DFT results

r2SCAN gives Se_S in La6SbTe3S2 (C2/m) (1 in 6) a density of electronic states g(E) within roughly 0.4 eV on either side of the Fermi level of 0.527 states/eV per atom.
r2SCAN gives Fe substituting for Co in CoNi3B2 (Fmm2) (25% Fe) an a of 4.179 angstrom, a cell parameter along the b axis of 7.064 angstrom, a lattice parameter c of 6.990 angstrom, a mean dopant-site bond length (CN = 15) of 2.462 angstrom and a ΔV/V (per-atom volumes) of 0.630 %.
LDA gives a (110) slab of barium arsenide (BaAs3) (P21/c) (9.9 Å film) (remark: doubtful: it includes the strain energy of another functional's geometry) a surface energy per unit area of 0.51 J m-2.
r2SCAN gives Fe_Co in Co2NiGa3 intermetallic (P4/mmm) (1 in 8) a ΔE_sub of 0.60 eV.
r2SCAN gives a (001) slab of strontium indium phosphide (Sr3In2P4) (Pnnm) (8.6 Å film) an ionisation energy of 4.06 eV.
PBEsol predicts that MoCoNi2 (I4/mmm) has a lowest q = 0 optical phonon frequency ν_opt (minus sign if imaginary) of 177.1 cm⁻¹.
HSE06 predicts that ScSbSe3 (R3m) has a calculated minimum direct energy gap of 1.267 eV.
HSE06 predicts that neutral V_P (site 1 of 3) in InAl5P3Sb3 (P3m1) (48-atom cell) has a calculated HOMO-LUMO energy gap ΔEHL of 0.000 eV.
r2SCAN gives BaPdSnSi2 (I4mm) an a of 4.621 angstrom and a lattice parameter c of 10.56 angstrom.
vdW-DF2 gives a (100) slab of ordered ZnS0.2Te0.8 (Imm2) (8.4 Å film) (remark: doubtful: it includes the strain energy of another functional's geometry) a surface energy per unit area of 0.26 J m-2.
r2SCAN predicts that Li_Ni in hexagonal Ni3Sn (1 in 18) has a ΔE_sub of -0.21 eV.
r2SCAN+rVV10 gives a (010) slab of manganese rhenium oxide (Mn3ReO6) (P21/c) (7.8 Å film) (remark: not the ground state; doubtful) a net magnetization of 1.27 μB/atom.
PET-OMAD-S (machine-learned potential) gives RhAsTe (P213) an average volume per atom of 19.5 Å³ per atom.
HSE06 predicts that Sr2CuGaO3S (P4/nmm) (remark: doubtful: it includes the strain energy of another functional's geometry) has a ΔEf of -2.09 eV atom⁻¹.
r2SCAN predicts that a neutral N interstitial in Au2AgZn (P4/mmm) (32-atom cell) has a maximum host-atom displacement of 0.596 angstrom.
LDA gives Hf_Ta in tantalum tungsten oxide (Ta2W2O11) (R-3m) (1 in 4) a total magnetic moment per cell of 1 μB and a maximum local spin moment of 0.241 μB.